1. amorphous InGaZnO4 of low density (5.24 g/cm³), In atom (bonded to 6 O; 3.57 Å from the defect) at interstitial H (charge -1; as a hydroxyl; nearest metals Ga at 2.5 Å, In at 2.6 Å, In at 2.8 Å, In at 2.8 Å and In at 3.1 Å): r²SCAN (remark: not checked against measurements; a learned potential made the glass; metals trap two of the electrons, and in HSE06 such forms are almost never as stable as charge +1; without the cell's charged background, about 0.2 eV higher per unit of positive charge; with the core hole its sign may differ) initial-state In 1s binding-energy shift (relative to its element's mean in the defect-free film) 0.13 eV, initial-state In 1s binding-energy shift (relative to the same atom without the defect) 0.20 eV
2. pristine Mo(110), reaction Ru(EtCp)2 → Ru(EtCp)* + EtCp* (Ru(EtCp)2 = bis(ethylcyclopentadienyl)ruthenium) at a full inhibitor layer of acetic acid (bound by AcOH → C2H3O* + O* + ½ H2; 3.9 per nm²), 1.54 nm² periodic slab model: rev-vdW-DF2//r2SCAN+rVV10 (remark: not checked against measurements; from a constrained structure, not a true saddle; the top may be a constrained point on the way into the layer) transition-state energy (relative to the separated reactants) 1.81 eV, shift of the transition-state energy by the inhibitor (inhibited less uninhibited surface, each at its best site) 3.97 eV
3. W dopant on the Hf site at the 180° (010) domain wall in orthorhombic Pca2_1 Hf$_{0.5}$Zr$_{0.5}$O$_2$, defect in charge state +2 at (0, 0, 0) of the nonpolar parent phase's cell, one per 53 Å² of wall, cations ordered in alternate (001) layers, tetragonal pattern conserved, polar layers in registry: HSE06 on r2SCAN+rVV10 geometries (remark: not checked against measurements; the wall slides freely from some places; uncorrected for its images' field, which can attract the wall) binding energy to the wall (positive if they attract) 0.680 eV
4. amorphous oxide with a metal composition of In:Ga:Zn = 1:1:2, O atom (bonded to 1 Ga and 2 Zn; to 1 In, 1 Ga and 2 Zn without the defect; 3.04 Å from the defect) at an O vacancy holding two H (charge +2; as one H on metal and a hydroxyl; the missing O was bonded to 3 In and 1 Zn; nearest metals Zn at 1.9 Å, In at 2.0 Å, In at 2.3 Å, In at 2.9 Å and Zn at 3.7 Å): r²SCAN (remark: such values missed their lab check; a learned potential made the glass) quadrupole coupling C_Q of ¹⁷O 2.90 MHz, field-gradient asymmetry η 0.73
5. the reactant complex of the gas-phase ligand exchange AlH(CH3)2 + SiH3N(CH3)2 → AlH(N(CH3)2)(CH3) + SiH3CH3, singlet: ωB97M-V//ωB97X-D3(BJ) (remark: not checked against measurements) enthalpy at 298 K relative to the separated reactants -101.5 kJ/mol
6. m-hafnium dioxide, N$_\text{O}$–S$_\text{O}$, O site (3 × Hf, 2.04–2.14 Å), q = +1: r²SCAN Bader charge of O (mean over 2 atoms 3.1 Å from the defect's centre) -1.29 e, Bader charge of Hf (one atom 3.4 Å from the defect's centre) 2.62 e, Bader charge of O (one atom 3.5 Å from the defect's centre) -1.31 e, Bader charge of O (one atom 3.7 Å from the defect's centre) -1.33 e, Bader charge of O (mean over 2 atoms 3.9 Å from the defect's centre) -1.33 e, Bader charge of O (one atom 4.0 Å from the defect's centre) -1.29 e
7. the gas-phase dissociative electron attachment e⁻ + AsCl2(OEt) → AsCl(OEt) + Cl⁻: ωB97M-V//ωB97X-D3(BJ) (remark: not checked against measurements) thermochemical threshold energy at 0 K -0.18 eV
8. gas-phase reaction Al(CH3CH(CH3)O)(CH3)2 + Si(OCH3)(OSiH3)3 → Al(CH3O)(CH3)2 + Si(OSiH3)3(OCH(CH3)2), second reactant: a molecular model of a methoxy group; surface modeled: silica: r2SCAN-D4//ωB97X-D3(BJ) (remark: not checked against measurements; the pair has a much lower bound form, so the molecule may stay on the site instead) reaction enthalpy at 298 K -2.2 kJ/mol
9. CoCp2 adsorbed on Si0.5Ge0.5(100)-(2×1), with one H on each dimer atom, 0.82 intact molecules per nm²: r2SCAN+rVV10 (remark: not checked against measurements; the gap nearly closes, so it's sensitive to the cell and method; one random arrangement of the alloy) adsorption energy (negative if bound) -0.51 eV
10. SnH(SiH$_3$) → Sn(SiH$_3$) + H (gas phase): PBE0-D3(BJ)//ωB97X-D3(BJ) (remark: not checked against measurements) bond dissociation energy at 0 K 2.46 eV
11. clean (110) surface of NiAl, surface Al atom (bonded to 6 Ni and 2 Al, and to 2 F of the adsorbate; 0.2 Å above the adsorbate-free surface's top heavy atom) beside reacted XeF2 (split into Xe (with no bond to the surface) and 2 × F (on Al)), at a coverage of 1.08/nm²: PBEsol ΔSCF on r2SCAN+rVV10 geometries (remark: its lab check passed, but had no case like this; other products may be lower) core-level Al 2p3/2 binding-energy shift (relative to the substrate's own line) 1.09 eV
12. m-Hf$_{0.5}$Zr$_{0.5}$O$_2$ ($\bar{1}$01) slab in vacuum (P21/c, 7 cation layers), alternating Hf/Zr atomic layers, clean surfaces: r2SCAN+rVV10 (remark: this method missed its lab check) change from the bulk in the spacing between cation layers 1 and 2 (counted from the surface, mean of both faces) -12.2 %, change from the bulk in the spacing between cation layers 2 and 3 (counted from the surface, mean of both faces) -7.0 %, change from the bulk in the spacing between cation layers 3 and 4 (counted from the surface, mean of both faces) -0.2 %
13. gaseous Zn(allyl)Me, name: (allyl)(methyl)zinc: ωB97M-V//ωB97X-D3(BJ) (remark: not checked against measurements; the ion is at best metastable) adiabatic electron affinity -0.29 eV, anion vertical detachment energy 0.35 eV
14. alpha-quartz SiO2 (space group P3221), Be on Si's site, net spin 0 μB at charge 0 and 1 μB at charge -1: HSE (remark: the spin is unsure) mass-weighted displacement ΔQ between the charge states (0/-1) 6.62 amu^½ Å, largest displacement of an atom between the charge states (0/-1) 0.72 Å
15. aqueous cleavage of the Si-H bond of Si(NH2)3-H (a cluster model of hydrogen-rich nitride or polysilazane) by water, associative pathway in pure water, 3 extra explicit H2O: ωB97M-V/C-PCM//B3LYP-D4 (remark: this method missed its lab check) Gibbs energy of the third intermediate relative to the separated reactants (with the bond broken and a new group on the center, 25 °C) -0.7 kJ/mol, Gibbs energy of the fourth transition state relative to the separated reactants (H transfer, 25 °C) 9.3 kJ/mol, Gibbs energy of the product complex relative to the separated reactants (25 °C) -88.1 kJ/mol
16. reaction 1/2 [NiCl2]2(g) + 3/2 SiH4(g) → NiSi(s) + 1/2 SiCl4(g) + 3 H2(g): ωB97M(2) with measured sublimation enthalpies and rev-vdW-DF2's formation energy of the solid (remark: the same calculation in ωB97M-V missed its lab check) reaction enthalpy at 298 K -3.14 eV
17. SiFCH3* ⟶ SiCH3* + F* dissociation on the mixed Ru/Si-terminated (110) facet of RuSi (CsCl type): r2SCAN+rVV10//rev-vdW-DF2 (remark: the same calculation in rev-vdW-DF2 missed its lab check; no saddle, and the path may rise further; the top lies below the separated reactants or products) energy of the proposed path's top above the adsorbed reactant 0.73 eV
18. a-Si$_3$N$_4$ surface bearing 4.3 NH$_2$ groups and 4.3 NH groups per nm², Mo(CO)6 adsorbed on a full inhibitor layer of butanoic acid (bound by nPrCOOH + NH2* → C4H7O2* + NH3; 4.3 per nm²), 1.16 nm² periodic slab model: transition-state theory on optB88-vdW//r2SCAN+rVV10 (remark: not checked against measurements; one patch of a glass that a learned potential made; the slab has a lower form; with estimated vibrations) Arrhenius activation energy of molecular desorption (250 °C) 0.55 eV, log10 of the rate constant of molecular desorption in s⁻¹ (150 °C) 9.8, log10 of the rate constant of molecular desorption in s⁻¹ (250 °C) 11.1, log10 of the rate constant of molecular desorption in s⁻¹ (350 °C) 11.9
19. CCHCHCHCCHCHC adsorbed on Rh(111) precovered with 3.0 I per nm², 1.01 nm² cell: rev-vdW-DF2 shortest bond from adsorbate C to surface Rh 1.95 Å, longest C-C bond length within the adsorbate 1.49 Å
20. surface decomposition of CH$_3$NCH$_2$* to CH$_3$NCH* + H* on the Si termination of Mo$_3$Si(110): optB88-vdW//rev-vdW-DF2 (remark: the same calculation in rev-vdW-DF2 missed its lab check) activation barrier from the adsorbed reactant 0.79 eV, energy of the transition state relative to the gas-phase reactant -0.87 eV
21. In$_3$AlAs$_4$ (space group P$\bar{4}$3m), Na$_\text{In}$, ordered phase of the alloy: r2SCAN+rVV10 Bader charge of the Na atom (defect charge 0) 0.80 e, Bader charge of the Na atom (defect charge -2) 0.79 e
22. process SbO$_2$Cl(g) + e⁻ → SbO$_2$(g) + Cl⁺(g) + 2e⁻: r2SCAN-D4//ωB97X-D3(BJ) (remark: not checked against measurements) thermochemical threshold energy at 0 K 15.58 eV
23. non-crystalline Al$_2$O$_3$ with 7.2 F atoms per square nanometre, ligand transfer F* + AlCl(CH3)2 → CH3* + AlFCl(CH3), which hands CH3 to a top Al atom (originally bonded to 2 O and 2 F), in-plane supercell area: 1.11 nm2: r2SCAN+rVV10 (remark: one patch of a glass that a learned potential made; the surface is metastable, as it has a lower form) length of the new C-Al bond in the product 1.92 Å
24. MoSi2 (space group I4/mmm), W migration by the interstitial mechanism: r²SCAN (remark: not checked against measurements) migration barrier (within the (001) plane) 1.48 eV, migration barrier (in all three dimensions) 2.98 eV, energy of the true interstitial above the lowest form, where it takes a host atom's site 0.10 eV, migration barrier as a true interstitial, never resting on a host atom's site 1.39 eV